Computed values

AgCu5 (P-62m, no. 189) by PBEsol → bulk elastic modulus 155 GPa
MoNb4CN4 (P3m1, no. 156) by PBEsol → theoretical Eg 0.0 eV
RbMgAs3O6 (R3, no. 146) by r²SCAN+D3(BJ)-ATM (remark: without LO-TO splitting) → highest optical phonon frequency at Γ 871 cm-1
Pb3SnO6 (R-3, no. 148) by MACE-MPA-0+D3(BJ) (machine-learned potential) → c44 40.68 GPa, Poisson's ratio (Voigt–Reuss–Hill average) 0.314, longitudinal wave velocity of the polycrystalline aggregate 4.255 km/s, transverse elastic wave velocity in the polycrystal 2.216 km/s, elastic Debye temperature θD 301.4 K
BaSrCaFeO5 (Imm2, no. 44) by PBEsol → mean density of states in a window of roughly ±0.2 eV centred on EF 0.410 states/eV per atom, spin polarization near the Fermi level -88.62 %, largest local spin magnetic moment μ_spin 2.248 μB
ScYO4 (Cm) by r2SCAN → mass density 4.672 g/cm³, average nearest-neighbor distance 1.920 angstrom, unit-cell edge length a 6.687 angstrom, length of lattice vector b 3.558 angstrom, cell parameter along the c axis 5.945 angstrom, angle β between the conventional lattice vectors a and c 96.06 °
Ti2WNi (Fm-3m, no. 225) by PBEsol → bulk elastic modulus 190 GPa
Al2BPAs2 (P3m1, no. 156), under biaxial strain of +0.5% in the (0001) plane by LDA → strain-induced change in total energy 0.491 meV/atom, mean biaxial stress (tension positive) 0.856 GPa
Sr3LaO4 (C2/m, no. 12) by PBEsol → transverse elastic wave velocity in the polycrystal 3.220 km/s, elastic Debye temperature θD 416.9 K
rock-salt lithium fluoride, under biaxial strain of +0.8% in the (110) plane by HSE06 → theoretical direct band gap 11.34 eV; vs measured: unstrained LiF (Fm-3m): band gap = 14.0 eV
SrPd2GaP (I4mm) by r2SCAN → mean density of states in a window of roughly ±0.2 eV centred on EF 0.529 states/eV per atom
InGaAl2P4 (Pmm2, no. 25) by MS1 → atomic volume 22 Å³ per atom